Simulation summary

At the PBE0-D3(BJ)//ωB97X-D3(BJ) level, the vapor-phase elimination of atomic Cl from IrH$_{2}$Cl$_{2}$ to give IrH$_{2}$Cl (remark: not checked against measurements) shows a bond dissociation energy at 0 K of 3.52 eV.
According to B2GP-PLYP-D3(BJ)//ωB97X-D3(BJ), the gas-phase dissociation Si(OH)(OtBu) → Si(OtBu) + OH (remark: not checked against measurements) has a bond dissociation energy at 0 K of 5.27 eV.
At the PBE0-D3(BJ)//ωB97X-D3(BJ) level, the vapor-phase elimination of atomic H from MoH(CO) to give Mo(CO) (remark: not checked against measurements) shows a bond dissociation energy at 0 K of 2.67 eV.
At the B2GP-PLYP-D3(BJ)//ωB97X-D3(BJ) level, the gas-phase dissociation SnMe3(CH2tBu) → SnMe2(CH2tBu) + CH3 (remark: not checked against measurements) shows a bond dissociation energy at 0 K of 2.89 eV.
At the B2GP-PLYP-D3(BJ)//ωB97X-D3(BJ) level, the loss of OH from AlCl2(OH) to give AlCl2 in the gas phase (remark: not checked against measurements) shows a bond dissociation energy at 0 K of 5.39 eV.
At the ωB97M-V//ωB97X-D3(BJ) level, the vapor-phase elimination of atomic I from VI$_{3}$ to give VI$_{2}$ (remark: not checked against measurements) shows a bond dissociation energy at 0 K of 1.81 eV.
At the CCSD(T)//ωB97X-D3(BJ) level, the gas-phase dissociation BMe2(NH2) → BMe(NH2) + CH3 (remark: not checked against measurements) shows a bond dissociation energy at 0 K of 4.41 eV.
At the ωB97M-V//ωB97X-D3(BJ) level, the gas-phase dissociation Ru(dmbd)(CO) → Ru(dmbd) + CO (dmbd: 2,3-dimethylbutadiene) (remark: not checked against measurements; far from the other functionals) shows a bond dissociation energy at 0 K of 2.07 eV.
At the CCSD(T)//ωB97X-D3(BJ) level, the gas-phase dissociation Rh(chd) → Rh + chd (chd: 1,3-cyclohexadiene) (remark: not checked against measurements; some of this molecule's thresholds have a large triples correction; a ground state's spin is unsure; an atom's spin-orbit lowering may be too small) shows a bond dissociation energy at 0 K of 2.13 eV.
At the ωB97M-V//ωB97X-D3(BJ) level, the gas-phase dissociation i-C3F7CN → CF3CFCN + CF3 (parent molecule: heptafluoroisobutyronitrile) (remark: not checked against measurements) shows a bond dissociation energy at 0 K of 3.48 eV.
According to ωB97M-V//ωB97X-D3(BJ), the gas-phase dissociation TiF2(NMe2) → TiF2 + NMe2 (remark: not checked against measurements) has a bond dissociation energy at 0 K of 3.59 eV.
According to ωB97M-V//ωB97X-D3(BJ), the vapor-phase elimination of atomic Br from CBr$_{2}$ to give CBr (remark: not checked against measurements) has a bond dissociation energy at 0 K of 2.63 eV.
According to ωB97M-V//ωB97X-D3(BJ), the gas-phase dissociation VO(OMe)2 → VO(OMe) + OCH3 (remark: not checked against measurements; unsure, as CCSD(T) disagrees) has a bond dissociation energy at 0 K of 4.09 eV.
At the CCSD(T)//ωB97X-D3(BJ) level, the gas-phase dissociation Me2NNH2 → CH3NNH2 + CH3 (parent molecule: 1,1-dimethylhydrazine) (remark: not checked against measurements) shows a bond dissociation energy at 0 K of 2.71 eV.
According to PBE0-D3(BJ)//ωB97X-D3(BJ), the gas-phase dissociation C3F6 → CF3CFCF + F (parent molecule: hexafluoropropene) (remark: not checked against measurements) has a bond dissociation energy at 0 K of 5.33 eV.
According to B2GP-PLYP-D3(BJ)//ωB97X-D3(BJ), the vapor-phase elimination of atomic F from TiF$_{3}$(NH$_{2}$) to give TiF$_{2}$(NH$_{2}$) (remark: not checked against measurements) has a bond dissociation energy at 0 K of 5.79 eV.